Relaxed structures from a DFT study of P on B's site at the B core of the 90° Shockley partial in BAs (F-43m)

They can include metastable forms and reference structures, such as a clean host or a free molecule. Learned potentials proposed many of the starting structures, and made any amorphous part.

The defect in the dipole's cell (As288B287P), relaxed in r2SCAN:
576
Lattice="16.5858 -16.6472 0.0114 18.557 16.6472 -0.0169 0 0 13.5337" pbc="T T T"
As 17.321 -14.203 0.032
B 19.232 -13.491 0.035
As 13.275 -11.451 0.021
As 19.145 -11.419 0.023
B 15.229 -10.742 0.024
B 21.059 -10.698 0.022
As 9.279 -8.692 0.016
As 15.199 -8.658 0.018
As 21.034 -8.646 0.013
B 11.252 -7.971 0.004
B 17.157 -7.965 0.018
As 17.179 -5.888 0.019
As 22.974 -5.927 0.005
B 24.913 -5.297 0.017
B 7.257 -5.19 0.014
B 13.263 -5.178 0.014
B 19.141 -5.199 0.016
As 24.938 -3.271 0.017
As 30.626 -3.2 0.007
As 7.197 -3.102 0.018
As 13.346 -3.091 0.017
As 19.226 -3.126 0.02
B 26.851 -2.602 0.002
B 3.206 -2.438 0.032
B 15.359 -2.415 0.018
B 21.192 -2.441 0.014
As 21.377 -0.367 0.01
As 15.58 -0.341 0.035
B 17.563 0.349 0.022
B 23.359 0.287 -0.004
B 0.98 0.359 0.044
As 17.795 2.422 0.018
As 29.964 2.369 0.025
As 6.497 2.5 0.019
As 12.072 2.558 0.035
B 19.784 3.113 0.017
B 31.918 3.115 0.018
B 14.007 3.181 0.015
As 14.081 5.231 0.01
As 19.889 5.188 0.012
B 27.834 5.83 0
B 16.023 5.906 0.008
B 21.873 5.868 0.011
As 10.252 7.988 -0.009
As 16.052 7.966 0.006
As 21.903 7.952 0.008
B 12.196 8.636 -0.003
B 23.874 8.641 0.006
B 17.994 8.659 0.005
As 12.184 10.67 -0.006
As 17.972 10.73 0.004
As 23.857 10.737 0.005
B 14.097 11.39 -0.003
B 19.911 11.427 0.005
As 19.828 13.502 0.009
B 15.929 14.183 0.009
As 32.27 -0.381 0.051
As 2.972 -0.343 0.084
B 30.256 0.295 0.057
B 6.76 0.407 0.111
B 11.606 0.575 0.309
B 9.961 0.579 1.032
As 9.335 2.551 1.544
As 10.31 -3.014 1.6
B 7.362 5.977 1.65
As 14.406 -14.216 1.718
B 16.329 -13.498 1.721
As 16.233 -11.426 1.714
As 22.04 -11.387 1.699
B 12.251 -10.788 1.712
B 18.167 -10.725 1.713
As 12.234 -8.677 1.703
As 18.136 -8.654 1.709
As 23.932 -8.638 1.681
B 8.289 -7.977 1.708
B 14.208 -7.97 1.711
B 20.077 -7.955 1.706
B 25.875 -7.995 1.698
As 25.873 -5.967 1.702
As 8.292 -5.853 1.701
As 14.23 -5.876 1.712
As 20.097 -5.89 1.707
B 27.809 -5.325 1.694
B 16.212 -5.193 1.712
B 22.046 -5.21 1.7
B 10.279 -5.133 1.654
As 27.807 -3.305 1.682
As 4.24 -3.111 1.722
As 16.298 -3.113 1.718
As 22.118 -3.143 1.706
B 29.698 -2.567 1.724
B 24.071 -2.484 1.7
B 6.198 -2.374 1.735
B 12.39 -2.354 1.689
B 18.286 -2.425 1.715
As 18.474 -0.351 1.723
As 24.212 -0.399 1.722
B 20.465 0.336 1.717
B 26.198 0.275 1.662
B 33.24 0.346 1.707
B 14.696 0.366 1.734
As 26.734 2.3 1.69
As 14.903 2.441 1.709
As 20.738 2.405 1.707
As 3.637 2.459 1.715
B 28.867 2.969 1.704
B 16.864 3.126 1.709
B 22.776 3.07 1.706
B 5.512 3.203 1.697
B 11.185 3.316 1.692
As 28.825 5.107 1.699
As 16.966 5.198 1.701
As 22.854 5.157 1.701
As 11.209 5.319 1.696
B 24.858 5.818 1.7
B 13.146 5.941 1.697
B 18.928 5.889 1.701
As 24.876 7.939 1.696
As 13.161 7.977 1.694
As 18.964 7.965 1.698
B 15.092 8.66 1.695
B 20.924 8.657 1.698
As 15.071 10.715 1.693
As 20.907 10.74 1.698
B 16.993 11.42 1.695
B 22.862 11.448 1.697
As 16.916 13.487 1.695
B 18.828 14.199 1.697
As 18.617 16.291 1.703
As 29.435 -0.543 1.834
As 12.733 -0.283 1.776
B 3.964 0.381 1.777
As 6.033 -0.271 1.892
As 9.855 -0.24 3.049
As 27.146 -0.592 3.233
B 9.405 -2.3 3.297
B 8.35 3.29 3.258
As 8.334 5.311 3.317
As 17.33 -14.2 3.412
B 19.238 -13.483 3.411
As 13.285 -11.448 3.402
As 19.151 -11.416 3.402
B 15.235 -10.738 3.403
B 21.071 -10.707 3.394
As 9.278 -8.695 3.398
As 15.203 -8.658 3.4
As 21.044 -8.646 3.393
B 11.247 -7.96 3.389
B 17.16 -7.963 3.399
B 22.978 -7.957 3.379
As 17.184 -5.888 3.4
As 22.99 -5.908 3.389
As 11.258 -5.84 3.374
B 24.934 -5.257 3.386
B 13.251 -5.162 3.404
B 19.144 -5.195 3.399
B 7.306 -5.122 3.399
As 24.965 -3.211 3.392
As 30.651 -3.217 3.411
As 13.311 -3.066 3.414
As 19.234 -3.123 3.402
As 7.3 -2.984 3.395
B 26.907 -2.596 3.376
B 3.194 -2.436 3.404
B 15.34 -2.407 3.413
B 21.199 -2.437 3.401
As 21.391 -0.365 3.41
As 32.371 -0.373 3.406
As 2.967 -0.342 3.419
B 23.373 0.282 3.445
B 30.428 0.298 3.4
B 0.994 0.359 3.403
B 17.548 0.352 3.427
As 23.724 2.347 3.418
As 17.795 2.424 3.402
As 29.996 2.366 3.384
As 12.033 2.486 3.379
As 6.472 2.566 3.397
B 25.816 2.98 3.42
B 13.98 3.145 3.396
B 19.786 3.115 3.397
B 31.936 3.123 3.385
As 25.844 5.105 3.408
As 14.067 5.211 3.388
As 19.892 5.192 3.392
B 27.836 5.827 3.392
B 16.015 5.892 3.391
B 21.878 5.874 3.389
B 10.254 5.978 3.379
As 10.255 8.002 3.385
As 16.048 7.956 3.387
As 21.912 7.964 3.387
B 12.197 8.648 3.385
B 17.99 8.654 3.389
B 23.889 8.662 3.384
As 12.189 10.682 3.385
As 17.971 10.725 3.387
As 23.885 10.774 3.383
B 14.111 11.38 3.395
B 19.907 11.425 3.387
As 19.826 13.5 3.386
B 15.951 14.182 3.39
As 15.548 -0.333 3.452
B 11.796 0.399 3.452
B 6.937 0.573 3.7
B 8.576 0.567 4.41
As 9.195 2.53 4.931
As 10.295 -3.013 5.046
B 7.371 5.969 5.031
As 14.402 -14.218 5.103
B 16.328 -13.5 5.102
As 16.232 -11.427 5.097
As 22.038 -11.375 5.09
B 12.277 -10.756 5.091
B 18.167 -10.726 5.093
As 12.25 -8.66 5.082
As 18.135 -8.655 5.091
As 23.94 -8.636 5.065
B 8.286 -7.98 5.088
B 14.218 -7.961 5.09
B 20.075 -7.958 5.085
B 25.877 -7.969 5.08
As 8.29 -5.858 5.085
As 14.238 -5.874 5.089
As 20.096 -5.896 5.088
As 25.878 -5.934 5.084
B 27.818 -5.292 5.086
B 16.218 -5.192 5.091
B 22.04 -5.216 5.082
B 10.272 -5.133 5.07
As 27.815 -3.258 5.087
As 22.118 -3.161 5.087
As 4.219 -3.131 5.085
As 16.308 -3.116 5.094
B 24.055 -2.498 5.087
B 29.69 -2.504 5.089
B 6.154 -2.379 5.08
B 18.294 -2.424 5.092
B 12.339 -2.349 5.128
As 24.365 -0.479 5.092
As 29.581 -0.4 5.091
As 18.492 -0.35 5.1
B 20.467 0.341 5.092
B 27.582 0.267 5.084
B 33.276 0.347 5.097
B 3.843 0.377 5.124
As 26.986 2.303 5.084
As 14.887 2.441 5.097
As 20.73 2.412 5.089
As 3.633 2.467 5.091
B 16.859 3.122 5.091
B 22.751 3.089 5.086
B 28.953 3.064 5.084
B 5.515 3.225 5.086
B 11.133 3.184 5.064
As 11.179 5.244 5.063
As 16.964 5.196 5.085
As 22.846 5.169 5.083
As 28.877 5.156 5.079
B 24.845 5.84 5.08
B 13.125 5.905 5.077
B 18.928 5.885 5.084
As 24.871 7.949 5.077
As 13.149 7.954 5.075
As 18.963 7.96 5.081
B 15.089 8.639 5.079
B 20.922 8.651 5.08
As 15.076 10.692 5.078
As 20.902 10.732 5.077
B 16.996 11.414 5.08
B 22.854 11.434 5.074
As 16.927 13.486 5.081
B 18.84 14.199 5.082
As 18.656 16.294 5.091
As 5.793 -0.294 5.152
B 14.578 0.373 5.156
As 12.5 -0.26 5.251
As 8.683 -0.272 6.411
B 9.136 -2.336 6.671
B 23.368 0.282 6.736
B 25.816 2.98 6.747
B 8.35 3.269 6.662
As 8.325 5.297 6.716
As 17.325 -14.2 6.799
B 19.233 -13.485 6.788
As 13.284 -11.446 6.787
As 19.148 -11.414 6.785
B 15.235 -10.736 6.789
B 21.063 -10.691 6.772
As 9.279 -8.693 6.781
As 15.202 -8.655 6.785
As 21.041 -8.637 6.776
B 11.252 -7.97 6.771
B 17.159 -7.962 6.784
B 22.977 -7.955 6.76
As 11.271 -5.862 6.754
As 17.181 -5.886 6.784
As 22.99 -5.907 6.77
B 24.934 -5.256 6.781
B 7.254 -5.188 6.775
B 13.263 -5.178 6.78
B 19.144 -5.196 6.781
As 24.965 -3.211 6.781
As 30.649 -3.218 6.768
As 7.194 -3.099 6.757
As 13.346 -3.091 6.781
As 19.23 -3.123 6.784
B 26.906 -2.596 6.795
B 3.206 -2.439 6.791
B 15.359 -2.415 6.784
B 21.197 -2.437 6.776
As 21.387 -0.365 6.776
As 32.367 -0.374 6.783
As 2.976 -0.346 6.825
As 15.582 -0.341 6.797
B 17.565 0.35 6.786
B 30.424 0.298 6.784
B 0.994 0.361 6.822
B 6.751 0.414 6.806
As 23.723 2.347 6.755
As 17.796 2.422 6.783
As 29.996 2.365 6.786
As 6.494 2.503 6.759
As 12.068 2.557 6.794
B 19.785 3.113 6.782
B 31.935 3.124 6.783
B 14.004 3.181 6.78
As 25.844 5.106 6.753
As 14.079 5.231 6.774
As 19.889 5.188 6.778
B 27.835 5.828 6.764
B 16.022 5.904 6.776
B 21.873 5.867 6.777
B 10.253 5.958 6.75
As 10.253 7.99 6.753
As 16.053 7.963 6.774
As 21.903 7.952 6.773
B 12.196 8.641 6.764
B 23.873 8.641 6.77
B 17.994 8.658 6.773
As 12.188 10.678 6.766
As 17.974 10.727 6.773
As 23.855 10.737 6.767
B 14.109 11.379 6.761
B 19.912 11.426 6.772
As 19.83 13.501 6.775
B 15.949 14.181 6.77
As 27.137 -0.592 6.929
B 11.606 0.574 7.07
B 9.951 0.573 7.768
As 9.337 2.551 8.29
As 23.932 -8.637 8.445
B 10.279 -5.132 8.421
As 10.308 -3.013 8.359
As 29.43 -0.542 8.351
B 5.495 3.212 8.419
B 7.364 5.976 8.409
As 14.405 -14.216 8.488
B 16.329 -13.498 8.488
As 16.233 -11.426 8.481
As 22.034 -11.37 8.456
B 12.251 -10.788 8.475
B 18.167 -10.725 8.477
As 12.234 -8.677 8.468
As 18.136 -8.653 8.474
B 8.288 -7.976 8.473
B 14.209 -7.97 8.477
B 20.077 -7.955 8.47
B 25.876 -7.995 8.459
As 25.873 -5.967 8.464
As 14.23 -5.876 8.478
As 20.097 -5.89 8.471
As 8.29 -5.849 8.463
B 27.809 -5.326 8.477
B 16.212 -5.193 8.478
B 22.046 -5.21 8.465
As 27.807 -3.306 8.49
As 4.218 -3.13 8.485
As 16.298 -3.113 8.483
As 22.118 -3.143 8.468
B 29.698 -2.566 8.455
B 24.071 -2.484 8.473
B 6.182 -2.419 8.48
B 12.393 -2.353 8.454
B 18.287 -2.425 8.478
As 18.475 -0.351 8.489
As 24.212 -0.398 8.457
As 5.908 -0.345 8.456
As 12.746 -0.283 8.531
B 20.466 0.336 8.476
B 26.197 0.275 8.506
B 33.239 0.346 8.482
B 3.901 0.392 8.541
B 14.704 0.368 8.497
As 26.734 2.299 8.477
As 14.906 2.443 8.472
As 20.738 2.405 8.473
As 3.619 2.467 8.476
B 28.867 2.969 8.463
B 16.866 3.127 8.475
B 22.776 3.07 8.468
B 11.187 3.315 8.456
As 28.825 5.107 8.458
As 16.966 5.198 8.468
As 22.854 5.157 8.466
As 11.21 5.319 8.457
B 24.858 5.818 8.462
B 13.148 5.941 8.462
B 18.928 5.889 8.468
As 24.876 7.939 8.458
As 13.161 7.977 8.46
As 18.963 7.963 8.466
B 15.092 8.66 8.464
B 20.922 8.654 8.464
As 15.071 10.715 8.464
As 20.901 10.735 8.465
B 16.993 11.419 8.464
B 22.857 11.434 8.462
As 16.916 13.486 8.464
B 18.827 14.198 8.467
As 18.616 16.29 8.482
As 9.91 -0.254 9.805
B 8.382 3.298 10.018
B 22.968 -7.972 10.145
As 11.258 -5.84 10.14
B 9.417 -2.301 10.066
As 32.274 -0.38 10.139
B 30.261 0.293 10.125
As 29.964 2.369 10.145
As 12.041 2.489 10.141
As 6.455 2.725 10.149
As 8.34 5.329 10.084
B 10.264 5.98 10.143
As 10.255 8.003 10.149
B 23.889 8.659 10.15
As 23.881 10.77 10.149
As 17.319 -14.203 10.184
B 19.229 -13.485 10.181
As 13.276 -11.454 10.167
As 19.144 -11.417 10.17
B 15.23 -10.744 10.17
B 21.063 -10.711 10.162
As 9.278 -8.693 10.162
As 15.2 -8.661 10.167
As 21.036 -8.653 10.16
B 11.247 -7.96 10.155
B 17.158 -7.967 10.166
As 17.181 -5.89 10.166
As 22.974 -5.929 10.154
B 24.913 -5.298 10.151
B 13.251 -5.162 10.17
B 19.142 -5.198 10.164
B 7.303 -5.125 10.165
As 24.939 -3.271 10.156
As 30.627 -3.197 10.172
As 13.313 -3.066 10.18
As 19.23 -3.126 10.166
As 7.292 -2.978 10.159
B 26.853 -2.604 10.168
B 3.189 -2.445 10.175
B 15.342 -2.407 10.179
B 21.195 -2.441 10.164
As 2.946 -0.352 10.199
As 21.382 -0.367 10.177
As 15.55 -0.333 10.218
B 23.365 0.289 10.185
B 0.968 0.357 10.186
B 11.833 0.401 10.216
B 17.549 0.352 10.192
As 17.795 2.424 10.168
As 23.719 2.352 10.186
B 25.81 2.999 10.19
B 13.988 3.147 10.162
B 19.786 3.114 10.162
B 31.918 3.113 10.151
As 25.84 5.115 10.172
As 14.07 5.212 10.154
As 19.892 5.191 10.158
B 27.835 5.829 10.155
B 16.016 5.894 10.159
B 21.878 5.873 10.155
As 16.047 7.959 10.156
As 21.911 7.963 10.154
B 12.199 8.642 10.154
B 17.989 8.654 10.157
As 12.186 10.674 10.157
As 17.966 10.725 10.157
B 14.099 11.393 10.159
B 19.904 11.421 10.157
As 19.816 13.496 10.158
B 15.931 14.184 10.152
As 26.619 -0.59 10.278
P 6.987 0.519 10.441
B 8.786 0.575 11.299
As 9.218 2.57 11.716
As 12.249 -8.661 11.849
As 23.934 -8.642 11.834
B 25.874 -7.983 11.848
B 22.03 -5.232 11.849
B 10.273 -5.136 11.838
As 10.299 -3.017 11.816
B 27.505 0.297 11.85
B 11.159 3.196 11.832
As 28.872 5.163 11.845
As 11.186 5.253 11.833
B 24.843 5.846 11.847
B 13.132 5.905 11.844
B 7.371 5.964 11.804
As 13.151 7.953 11.843
As 18.962 7.959 11.848
As 24.869 7.952 11.844
B 15.086 8.646 11.846
B 20.921 8.647 11.847
As 15.067 10.705 11.846
As 20.897 10.726 11.846
B 16.988 11.421 11.848
B 22.85 11.42 11.844
As 16.91 13.494 11.849
As 14.376 -14.222 11.871
B 16.313 -13.509 11.873
As 16.223 -11.434 11.865
As 22.031 -11.364 11.868
B 12.273 -10.756 11.858
B 18.16 -10.733 11.864
As 18.129 -8.661 11.859
B 8.286 -7.98 11.854
B 14.216 -7.962 11.857
B 20.069 -7.967 11.854
As 25.867 -5.955 11.851
As 8.29 -5.856 11.854
As 14.238 -5.875 11.856
As 20.087 -5.904 11.855
B 27.805 -5.305 11.853
B 16.218 -5.193 11.858
As 27.782 -3.275 11.853
As 4.203 -3.151 11.859
As 22.092 -3.177 11.854
As 16.307 -3.117 11.861
B 24.036 -2.568 11.854
B 29.644 -2.5 11.856
B 6.148 -2.426 11.866
B 18.293 -2.425 11.859
B 12.344 -2.349 11.895
As 24.282 -0.545 11.859
As 18.489 -0.351 11.868
As 29.435 -0.415 11.857
B 20.462 0.342 11.86
B 33.17 0.34 11.865
B 3.813 0.385 11.897
B 14.584 0.373 11.925
As 26.973 2.336 11.85
As 14.89 2.441 11.865
As 20.727 2.412 11.856
As 3.622 2.47 11.864
B 16.861 3.122 11.858
B 22.745 3.089 11.853
B 28.941 3.076 11.85
B 5.503 3.23 11.887
As 16.964 5.196 11.852
As 22.845 5.171 11.85
B 18.928 5.884 11.851
B 18.826 14.199 11.852
As 18.597 16.288 11.864
As 12.51 -0.26 12.023
As 5.717 -0.37 12.089
As 8.694 -0.279 13.235
B 9.143 -2.347 13.44
As 26.606 -0.589 13.417
B 8.352 3.268 13.447
B 22.967 -7.968 13.53
As 11.272 -5.863 13.523
As 23.718 2.352 13.522
B 25.81 2.999 13.511
As 25.839 5.116 13.522
As 8.325 5.298 13.491
B 10.254 5.957 13.522
